First-principles data

Formula, Case, Functional, Remark, d33 piezoelectric coefficient [pm/V], d31 piezoelectric coefficient [pm/V], d32 piezoelectric coefficient [pm/V], d15 piezoelectric coefficient [pm/V], d24 piezoelectric coefficient [pm/V], "Substrate-clamped piezoelectric response d33,f along c [pm/V]"
polar o-ZrO2 with 18.8% of the cations replaced by Ho and 4.69% of the O sites left vacant as compensation, "fully relaxed (zero stress), one Zr26Ho6O61 SQS realization, single ferroelectric domain, Voigt axes 1 ∥ long lattice vector and 3 ∥ P counted from fluorite", r²SCAN+rVV10, not checked against measurements; the polar phase is strongly distorted; a more distorted form of the stress-free polar phase is lower, -0.8, 5.2, -2.1, 5.3, 13.9, -0.22